AuSb3 [P4/mmm] was studied in DFT (PBE) (remark: doubtful), where its N(E) within ~0.2 eV of E_F equals 0.466 states/eV per atom and its ⟨v_F⟩ equals 10.24 10⁵ m/s.

Within DFT (PBEsol), AlCdInO4 [R3m] is found to have a cell volume per atom of 12.3 Å³ per atom.

MgSnS2 [P4/mmm] (on the lattice of MgPbS2) was studied in revPBE+D3(BJ), where its calculated electronic band gap equals 0.00 eV.

Within GW (G₀W₀@LDA), LiAsBr4 [C2/m] is found to have a calculated electronic band gap of 3.22 eV.

Within r2SCAN meta-GGA, CoMoO3F2 [Cmcm] is found to have a highest spin moment of any atom of 2.760 μ_B.

Sc2InN3 [P-3m1] (under biaxial strain of +2% in the (10-10) plane, other dimensions fixed) was studied in DFT (PBEsol), where its direction-averaged hole mass m_h (harmonic mean) equals 0.422 mₑ, its elastic strain energy equals 13.58 meV per atom and its mean in-plane stress σ_∥ (positive = tensile) equals 8.960 GPa.

Measurements on unstrained BaCu2SnSe4 (Ama2) find a band gap of 1.8 eV. Within DFT (PBE), BaCu2SnSe4 [Ama2] (-2% biaxial strain in the (001) plane) is found to have a calculated electronic band gap of 0.39 eV.

A sheet of hafnium nitride bromide was studied in DFT-LDA, where its EA equals 4.26 eV.

Within r²SCAN+rVV10, TlBiMo2O6 [Pmm2] (biaxially strained by -1.5% in the (100) plane) (remark: doubtful) is found to have an elastic strain energy of 7.067 meV per atom.

Experiment gives K2CO3 (P21/c) a density of 2428 kg/m³, or 2.428 g/cm³ (293 K). Within DFT (PBE), beta-dipotassium carbonate is found to have a unit cell dimension a of 5.672 Å, a b lattice parameter of 10.09 Å, a c-axis length of 6.957 Å, a crystallographic density D_x of 2.339 g/cm³, an average nearest-neighbor distance of 1.790 Å and a ∠(a, c) of the conventional cell of 99.60 degrees.

MgLuIn3Zn3 [P-4m2] was studied in PET-OMat-S (machine-learned potential), where its formation energy equals -0.14 eV atom⁻¹.

Within DFT-LDA, ordered In0.5Ga0.25Al0.25As [R3m] is found to have a cell volume per atom of 25.2 Å³ per atom.